DFT results

monoclinic HfTiSe3S [C2, #5]
functional: HSE06
remark: doubtful: it includes the strain energy of another functional's geometry
energy of mixing from HfTiS4 and HfTiSe4 in the C2/c structure: 3.318 meV/atom